First-principles data

- Sr₂GaNbO₆ (#123), shear strain of +3.6% between the [100] and [001] directions: DFT (PBE) energy relative to the unstrained structure 4.626 meV atom⁻¹, shear stress τ 3.169 GPa
- TiV₃Co₄Si₄ (#6), under uniaxial strain of -0.8% in the [100] direction: PET-OMat-S (machine-learned potential) energy relative to the unstrained structure 0.495 meV atom⁻¹, uniaxial stress σ (positive in tension) -1.610 GPa
- GeSi₅N₈ (#166), -3% biaxial strain in (0001), no Poisson relaxation: DFT (PBEsol) energy relative to the unstrained structure 41.55 meV atom⁻¹, ⟨σ_∥⟩ (tension positive) -27.31 GPa
- Ta₄VN₅ (#187), +1.6% biaxial strain in (0001), no Poisson relaxation: MACE-MPA-0 (machine-learned potential) energy relative to the unstrained structure 13.25 meV atom⁻¹, ⟨σ_∥⟩ (tension positive) 12.33 GPa
- tetragonal perovskite barium titanium oxide, +1% biaxial strain in (001), no Poisson relaxation: PET-OMAD-S (machine-learned potential) energy relative to the unstrained structure 3.034 meV atom⁻¹, ⟨σ_∥⟩ (tension positive) 3.707 GPa
- SnGe₃Si₂N₈ (#6), ε_biax = -0.5% in the (010) plane: MACE-MPA-0+D3(BJ) (machine-learned potential) energy relative to the unstrained structure 0.652 meV atom⁻¹, ⟨σ_∥⟩ (tension positive) -1.734 GPa
- ice VIII (dihydrogen monoxide), shear strain of +5.4% between the [110] and [001] directions: SevenNet-0+D3(BJ) (machine-learned potential) energy relative to the unstrained structure 0.587 meV atom⁻¹, shear stress τ 0.615 GPa
- In₅P₄Sb (#160), +2% biaxial strain in (11-20), no Poisson relaxation: PET-OMat-S (machine-learned potential) energy relative to the unstrained structure 8.474 meV atom⁻¹, ⟨σ_∥⟩ (tension positive) 2.264 GPa
- Re₂MoO₉ (#123), ε_biax = +2.4% in the (001) plane: PET-MAD-S 1.6 (machine-learned potential) energy relative to the unstrained structure 28.42 meV atom⁻¹, ⟨σ_∥⟩ (tension positive) 13.51 GPa
- Se₅Te (#5), ε_biax = -3% in the (010) plane: SevenNet-l3i5+D3(BJ) (machine-learned potential) energy relative to the unstrained structure 7.011 meV atom⁻¹, ⟨σ_∥⟩ (tension positive) -1.400 GPa
- SnGe3Se4 (Pm), +1% uniaxial strain along [100]: rev-vdW-DF2 energy relative to the unstrained structure 0.158 meV atom⁻¹, uniaxial stress σ (positive in tension) 0.209 GPa
- Sc2GaAlO6 (Cm), +3.6% biaxial strain in the (100) plane: PET-OMat-S (machine-learned potential) energy relative to the unstrained structure 14.96 meV atom⁻¹, ⟨σ_∥⟩ (tension positive) 5.704 GPa
- 2H-copper indium oxide (#194), shear strain of +3.6% between the [11-20] and [0001] directions: PBEsol+D3 energy relative to the unstrained structure 0.777 meV atom⁻¹, shear stress τ 0.524 GPa
- In₈Te₃Se₃S₂ (#156), shear strain of +1.2% between the [11-20] and [0001] directions: PBE+D3(BJ) energy relative to the unstrained structure 0.130 meV atom⁻¹, shear stress τ 0.113 GPa
- W₂Mo₂S₇Se (#6), under uniaxial strain of -1% in the [010] direction: PET-OMAD-S+D3(BJ) (machine-learned potential) energy relative to the unstrained structure 1.271 meV atom⁻¹, uniaxial stress σ (positive in tension) -2.382 GPa
- Al₃As₂Sb (#44), +2% strain along the [010] axis, no transverse cell relaxation: DFT (PBEsol) energy relative to the unstrained structure 3.516 meV atom⁻¹, uniaxial stress σ (positive in tension) 2.280 GPa
- CsTlF₃ (#225), ε_biax = -1.6% in the (110) plane: DFT (PBE) energy relative to the unstrained structure 1.702 meV atom⁻¹, ⟨σ_∥⟩ (tension positive) -0.723 GPa
- boron nitride, sheet, ε_biax = +2.25% in plane: GFN1-xTB (tight binding) energy relative to the unstrained structure 29.49 meV atom⁻¹, mean normal membrane stress (tension positive) 7.321 N/m
- hexagonal close-packed ruthenium metal, ε_biax = +1.5% in the (10-10) plane: DFT (PBE) (remark: doubtful) energy relative to the unstrained structure 11.66 meV atom⁻¹
- trigonal tellurium, ε_biax = +1% in the (10-10) plane: PBE+D3(BJ) energy relative to the unstrained structure 1.313 meV atom⁻¹, ⟨σ_∥⟩ (tension positive) 0.672 GPa
- In3GaPAs3 (Pmm2), -2% biaxial strain in the (001) plane: PET-OMAD-S (machine-learned potential) energy relative to the unstrained structure 5.337 meV atom⁻¹, ⟨σ_∥⟩ (tension positive) -1.651 GPa
- Sb₂SeTe₂, sheet, ε_biax = +1.2% in plane: PET-OMat-S (machine-learned potential) energy relative to the unstrained structure 1.979 meV atom⁻¹, mean normal membrane stress (tension positive) 0.818 N/m
- GaAl (#166), ε_biax = -2% in the (0001) plane: rSCAN (remark: doubtful: the k-mesh, or the interpolation on it, may be too coarse) energy relative to the unstrained structure 2.673 meV atom⁻¹, ⟨σ_∥⟩ (tension positive) 1.083 GPa
- In₂GaAlO₆ (#187), ε_biax = -4.5% in the (0001) plane: DFT (PBE) energy relative to the unstrained structure 51.95 meV atom⁻¹, ⟨σ_∥⟩ (tension positive) -17.11 GPa
- Sn₂Si₃C₄Ge (#8), ε_biax = +1% in the (001) plane: DFT (r2SCAN) energy relative to the unstrained structure 2.989 meV atom⁻¹, ⟨σ_∥⟩ (tension positive) 3.195 GPa
- In₂Al₄AsPSb₄ (#156), shear strain of +3.38% between the [1-100] and [11-20] directions: PBE0 (remark: doubtful: it includes the strain energy of another functional's geometry) energy relative to the unstrained structure 3.425 meV atom⁻¹
- InGa₃N₄ (#156), ε_biax = +0.5% in the (0001) plane: DFT (PBEsol) energy relative to the unstrained structure 0.606 meV atom⁻¹, ⟨σ_∥⟩ (tension positive) 1.739 GPa
- Zr2WMoS8 (P3m1), -0.75% uniaxial strain along [1-100]: GFN1-xTB (tight binding) (remark: doubtful: it relaxed to a cell whose proportions differ from the given one's by over 8%) energy relative to the unstrained structure 0.371 meV atom⁻¹, uniaxial stress σ (positive in tension) -0.869 GPa
- MgZnO₂ (#156), under uniaxial strain of -0.8% in the [0001] direction: DFT (PBE) energy relative to the unstrained structure 0.323 meV atom⁻¹, uniaxial stress σ (positive in tension) -0.904 GPa
- tetragonal bismuthyl iodide, ε_biax = +0.8% in the (001) plane: r²SCAN+D3(BJ) energy relative to the unstrained structure 1.219 meV atom⁻¹, ⟨σ_∥⟩ (tension positive) 1.063 GPa
- Ge₂Sb₂SeTe₄ (#8), ε_biax = -0.8% in the (001) plane: DFT (PBEsol) energy relative to the unstrained structure 1.389 meV atom⁻¹, ⟨σ_∥⟩ (tension positive) -0.888 GPa
- zinc silicon nitride (#156), ε_biax = +0.75% in the (0001) plane: DFT (PBEsol) energy relative to the unstrained structure 1.389 meV atom⁻¹, ⟨σ_∥⟩ (tension positive) 2.949 GPa